compound & symmetry & functional & remark & harmonic average of the effective mass of holes over crystal directions [m₀] \\
\hline
Cs2SeF4Cl2 & I4/m & SG4 & - & 3.811 \\
CsMg4P3 & P4/mmm & r2SCAN & - & 1.179 \\
Cs2KMoBr3F3 & Fmm2 & PBEsol & doubtful & 5.498 \\
Ba4AsBr4Cl & Immm & optB86b-vdW & doubtful & 0.857 \\